C6 Si3 Ta2 Ti1 (P3m1, trigonal) / TM / V/N: 12.0 Å³ per atom
Ir1 Ru7 (Fm-3m, cubic) / PET-MAD-S 1.6 (machine-learned potential) / V/N: 13.7 Å³ per atom
Y4Ti4Pb3Ge (I4mm) / GGA-PBEsol / V/N: 23.1 Å³ per atom
Al1 Be1 Ga1 Te4 (I-4, tetragonal), +1.6% biaxial strain parallel to (001) / HSE06 hybrid DFT / V/N: 29.4 Å³ per atom
BaCu2P2 (P4/nmm) / r2SCAN meta-GGA / V/N: 18.2 Å³ per atom
Cu4 Rh1 W1 (F-43m, cubic) / r2SCAN meta-GGA / V/N: 12.3 Å³ per atom
SrCaAl2Si2O8F2 (C2) / GGA-PBEsol / V/N: 11.1 Å³ per atom
Na2 Nb5 O16 Ta1 (P1, triclinic) / GGA-PBEsol (remark: doubtful: the cell isn't fully relaxed) / V/N: 12.2 Å³ per atom
Si2 Ta2 Ti1 Zr1 (I4mm, tetragonal) / r2SCAN+SOC / V/N: 17.4 Å³ per atom
Nb3 Ti1 (Fm-3m, cubic) / TPSS / V/N: 17.6 Å³ per atom
Cu4 Pd1 Sn1 (F-43m, cubic) / PET-OMAD-S (machine-learned potential) / V/N: 13.4 Å³ per atom
Y2ScInN4 (I4/mmm), at 9 GPa / r2SCAN meta-GGA / V/N: 12.9 Å³ per atom
Al2 C1 S1 (P-4m2, tetragonal) / GGA-PBEsol / V/N: 15.2 Å³ per atom
Ag1 Si1 Sr1 (I-4m2, tetragonal) / r2SCAN meta-GGA / V/N: 25.1 Å³ per atom
MoPtO4 (I41md) / GGA-PBEsol / V/N: 11.1 Å³ per atom
ZrGaAl2 (I4/mmm) / GGA-PBEsol / V/N: 17.2 Å³ per atom